First-principles data

Li₂AlGaSe₄ in C2
functional: r2SCAN meta-GGA
calculated band gap: 3.15 eV

PdPbF₆(112̄0) surface in R3̄m, 3.7 Å thick
functional: HSE12s
calculated band gap: 3.77 eV

In4AlN5 in I-4m2
functional: PBEsol+D3(BJ)
remark: doubtful: the gap is so narrow that the bands may be crossed or inverted
calculated band gap: 0.07 eV

Mg₂HfPt₃(101̄0) surface in P3̄m1, 7.9 Å thick
functional: HSE06 hybrid DFT
calculated band gap: 0.00 eV

Mg₄PtSi₂(112̄0) surface in R3̄m, 6.6 Å thick
functional: r2SCAN+SOC
calculated band gap: 0.00 eV

Zr₆AlAs₂, film, in (101̄0) orientation,, film thickness ~13 Å, plane indexed on the ordered lattice
functional: r2SCAN meta-GGA
calculated band gap: 0.00 eV

BeZn₃Se₄(100) surface in I4̄2m, 5.5 Å thick
functional: GGA-PBEsol
calculated band gap: 0.79 eV

Cu₄Ge₂SeSTe₄ in Cm
functional: HSE12s
calculated band gap: 0.00 eV